[SCAN] PbGe4C (P3m1): average DOS within approximately ±0.2 eV of the Fermi level = 0.288 states/eV per atom
[r2SCAN+rVV10] antiperovskite Mn4N (Pm-3m), +1% uniaxial strain along [001]: average DOS within approximately ±0.2 eV of the Fermi level = 0.850 states/eV per atom, spin polarization ratio near the Fermi energy = -63.56 %, largest single-site spin moment (m_max) = 3.892 μ_B, E_strained − E_unstrained = 0.431 meV per atom, stress along the uniaxial loading direction (positive for tension) = 1.114 GPa; vs expt.: unstrained Mn4N (ε, Pm-3m): ordered moment = 3.85 μB (for Mn, 77 K, Mn I site, neutron diffraction)
[r2SCAN] Sn2PbSi (tin lead silicide) (P-6m2, #187): average DOS within approximately ±0.2 eV of the Fermi level = 0.157 states/eV per atom
[PBEsol+SOC] B2 PdCu (Pm-3m): average DOS within approximately ±0.2 eV of the Fermi level = 1.007 states/eV per atom